Computed values

ScZr₄Ga (space group Cmmm, #65)
functional: r²SCAN
DOS within ~0.2 eV of E_F: 1.037 states/eV per atom